isolated neutral Y atom, energetically lowest solution found without spin restriction by scalar-relativistic r2SCAN => net number of unpaired spins 1, highest occupied orbital energy -3.20 eV
rutile SnO2 (P42/mnm), Fe on Sn's site, charge -1, spin 5/2, about D2h symmetry, nucleus: Sn with 6 O at 2.06 to 2.07 Å, 5.86 Å from the atom with the most spin, mean of 4 alike by r2SCAN on HSE06 geometries (remark: the isotropic part lacks core polarization) => Fermi contact term of the ¹¹⁹Sn hyperfine interaction 0.80 MHz, axial component b of the tin-119 hyperfine tensor (A∥ = A_iso + 2b) -0.14 MHz
a-SiO2 (4.1 OH/nm²), 1-octanethiol adsorbed, slab cell with a surface area of 2.90 nm² by transition-state theory on HSE06-D3(BJ)//r2SCAN+rVV10 (remark: not checked against measurements; one patch of a glass that a learned potential made; the slab has a lower form) => Arrhenius activation energy of molecular desorption at 250 °C 1.07 eV, log10 of the first-order rate constant for molecular desorption in s⁻¹ at 150 °C 5.6, log10 of the first-order rate constant for molecular desorption in s⁻¹ at 250 °C 8.1, log10 of the first-order rate constant for molecular desorption in s⁻¹ at 350 °C 9.7, log10 of the first-order rate constant for molecular desorption in s⁻¹ at 450 °C 10.9
gaseous Li(NEtMe) by PBE0-D3(BJ) => μ 5.07 D, orbital energy of the HOMO -4.19 eV, calculated HOMO/LUMO gap, ΔE_H-L 3.19 eV, zero-point vibrational correction 284.5 kJ/mol, standard-state entropy at 298 K 328 J/(mol K), harmonic ν̃ of the most intense IR band 2892 cm-1
gas-phase dissociation Si(NMe2)(OMe)3⁺ → Si(NMe2)(OMe)2⁺ + OCH3 by ωB97M-V//ωB97X-D3(BJ) (remark: not checked against measurements) => dissociation energy (T = 0 K) 3.11 eV
gas-phase dissociative electron attachment e⁻ + AsMe2(SMe) → AsMe(SMe) + CH3⁻ by B2GP-PLYP-D3(BJ)//ωB97X-D3(BJ) (remark: not checked against measurements) => thermochemical threshold E_th(0 K) 2.55 eV
wurtzite ZnO co-doped with Li (25% of cation sites) and B (25% of cation sites), stress-free, Zn24Li12B12O48 SQS supercell, one configuration by r²SCAN (remark: not checked against measurements) => a-axis lattice constant 3.076 Å, c 4.955 Å
interstitial O2 molecule in amorphous In-Ga-Zn oxide (In:Ga:Zn = 4:1:1), charge -2, as a peroxide ion, with O bonded to In at 2.12 Å, In at 2.39 Å, and O bonded to In at 2.21 Å, In at 2.37 Å by r²SCAN (remark: a learned potential made the glass; in a larger cell the conduction band may take its electrons) => O–O bond length 1.475 Å, highest harmonic vibrational frequency of the defect atoms (host fixed) 887 cm-1, average Bader charge of those O atoms -0.70 e
MgO (Fm-3m), Ge on Mg's site, in the growth that favours it most, with chemical potentials relative to the elements of 0 eV for Ge and -2.91 eV for Mg by r2SCAN with HSE06 band edges (remark: not checked against measurements) => defect formation energy at the valence band maximum (q = +2) -5.01 eV, defect formation energy at the valence band maximum (q = +1) -0.66 eV, defect formation energy at the valence band maximum (q = 0) 3.02 eV, energy of defect formation with the Fermi level at the gap centre 1.53 eV
a free-standing (011) film of 7 cation layers cut from polar orthorhombic (Pca21) Hf0.5Zr0.5O2, polar axis c, Hf and Zr in alternate planes, bare by one-shot HSE06 on r2SCAN+rVV10 orbitals and geometries (remark: not checked against measurements; it may have no barrier to the lower form; only metastable; the k-mesh can miss a band edge) => ionization energy at the positive polar face 5.29 eV, ionisation energy I of the surface with negative bound charge 7.11 eV, EA (positive polar face) 1.43 eV, E_ea (negatively polarised face) 3.26 eV, calculated E_gap (counting any surface states) 3.86 eV
low-density a-InGaZnO4 (ρ = 4.75 g/cm³), O atom (bonded to 3 In and 1 Zn at 1.94 to 2.28 Å), defect-free, melt-quenched sample 1 by LAK on r2SCAN geometries (remark: such values missed their lab check; a learned potential made the glass) => ¹⁷O QCC (C_Q) 3.06 MHz
aqueous cleavage of the As-O bond of As(OH)2-OAs(OH)2 (a cluster model of the native oxide of a III-V compound of As) by acid hydrolysis with H3O⁺, 3 additional explicit H₂O, etchant at 1 mol L⁻¹, associative reaction path by ωB97M-V/C-PCM//B3LYP-D4 (remark: this method missed its lab check; the change with temperature is unreliable; probably too high, as the hydronium must stay beside the bond) => log10 of the pseudo-first-order Eyring rate constant per bond in s⁻¹ at 80 °C and 1 mol/L etchant -0.9, log10 of the pseudo-first-order Eyring rate constant per bond in s⁻¹ at 160 °C and 1 mol/L etchant 0.0
a-HfO2 (6.7 OH/nm²), reaction O-H* + SiMe(NMe2)3 → O-SiMe(NMe2)2* + HNMe2 (SiMe(NMe2)3 = tris(dimethylamino)(methyl)silane), slab cell with a surface area of 1.19 nm² by optB88-vdW//r2SCAN+rVV10 (remark: r2SCAN+rVV10 missed its lab check on barriers; one patch of a glass that a learned potential made) => activation energy from the adsorbed state 1.09 eV, transition-state energy relative to the separated reactants -0.26 eV
adsorbate-free Mo(110), surface Mo atom (bonded to H and 10 Mo; 0.1 Å above the adsorbate-free surface's top heavy atom) beside intact adsorbed acetylacetone (enol), adsorbed at a surface density of 0.89 × 10¹⁴ per cm² by r2SCAN on r2SCAN+rVV10 geometries => initial-state Bader charge of Mo (no core hole) 0.08 e, q_Bader(Mo) with the core hole (hole charge included) -0.35 e
monoclinic ZrO2 (P21/c, #14), Zr self-interstitial (Zr_i), defect charge of +4 by r²SCAN (remark: such values missed their lab check, which had only other elements) => defect-induced change in the 3d binding energy of one zirconium atom 0.0 Å from the center of the defect (initial-state model, relative to the perfect crystal) 0.52 eV, defect-induced change in the 3d binding energy of one zirconium atom 2.7 Å from the center of the defect (initial-state model, relative to the perfect crystal) 0.79 eV, zirconium 3d initial-state core-level shift (CLS) in binding energy with respect to the pristine crystal, for the one atom with the lower value among 2 inequivalent types 3.0 Å from the center of the defect 0.62 eV, mean Zr 3d BE shift vs. defect-free bulk in the initial-state approximation (2 atoms 3.0 Å from the defect centre, higher-valued of 2 groups at this distance) 0.75 eV, defect-induced change in the 3d binding energy of one zirconium atom 3.2 Å from the center of the defect (initial-state model, relative to the perfect crystal) 0.56 eV, defect-induced change in the 3d binding energy of one zirconium atom 3.3 Å from the center of the defect (initial-state model, relative to the perfect crystal) 0.83 eV
NH2/NH-terminated β-Si3N4(0001) (6.0/6.0 per nm²) after swapping 6.0 NH2 per nm² for Cl, reaction NH2(surface) + 1/2 Cl2(g) → Cl(surface) + 1/2 N2(g) + H2(g), A = 1.50 nm² per surface cell by r2SCAN+rVV10 (remark: not checked against measurements) => average ΔE of reaction over the coverage range from zero to the present coverage -0.33 eV